Within PET-OMAD-S (machine-learned potential), HgZnSiSe4 (I-4) is found to have a bulk modulus of 35 GPa.